Calculated properties

Crystal  Symmetry  Functional  Lowest optical phonon at the zone centre (negative if imaginary) [cm⁻¹]
ScIn2BN4  C2/m  MACE-MPA-0 (machine-learned potential)  -693.3
Cs2TiBr3I3  R3m  SevenNet-l3i5 (machine-learned potential)  19.32